{"compound": "ordered AlSe0.25S0.75", "space_group": "P1", "system": "lattice parameters set to Ga4SeS3 values", "method": "rev-vdW-DF2", "average nearest-neighbor distance [Å]": 2.352, "average of the 4 shortest interatomic distances from the Al site [Å]": 2.419}